amorphous In-Zn oxide (In:Zn = 1:5), Zn atom (bonded to 4 O; 3.79 Å from the defect) at interstitial H (charge +1; as a hydroxyl; nearest metals Zn at 2.3 Å, Zn at 2.4 Å, In at 2.5 Å, In at 2.7 Å and Zn at 2.9 Å) / LAK on r²SCAN geometries (remark: such values missed their lab check; a learned potential made the glass) / ⁶⁷Zn NMR quadrupolar coupling parameter C_Q 34.2 MHz